Within DFT-r2SCAN, tetragonal Bi1 La1 O2 S1 (I4mm) (remark: without LO-TO splitting) is found to have a highest-frequency Γ mode without LO–TO splitting of 454 cm^-1.
Within DFT-r2SCAN, Nb2Pb (I4/mmm) is found to have a D(E) averaged from about 0.2 eV below to about 0.2 eV above EF of 0.410 states/eV per atom and a ⟨vF⟩ of 4.515 10⁵ m/s.
Ti2InC MAX phase (+2.4% (10-10) biaxial strain) was studied in DFT (LDA), where its calculated VBM–CBM gap equals 0.00 eV. In experiments on unstrained Ti2InC (P63/mmc), the band gap is 0 eV (a metal, no gap).
Within PBEsol+DMFT, cubic Ta-Mo-Au compound Ta2MoAu (Fm-3m) is found to have a calculated VBM–CBM gap of 0.00 eV.
monoclinic Mg1 Pb1 S3 Se3 Sn4 (P2/m) was studied in MACE-MPA-0 (machine-learned potential), where its V/N equals 26.1 A^3/atom.
trigonal C1 In1 N1 Si1 (P3m1) was studied in SCAN, where its directional harmonic mean hole mass ⟨1/mh*⟩⁻¹ equals 0.533 mₑ.
Within Hartree-Fock, monoclinic Ga2 S2 Se1 (Cc) (-3% (001) biaxial strain) is found to have a frequency of the lowest Γ-point optical mode (negative values denote imaginary frequencies) of 73.67 cm^-1.
Within MACE-MPA-0 (machine-learned potential), rhombohedral Mg1 O8 S2 Sr1 (R-3) is found to have a compression modulus of 52 GPa.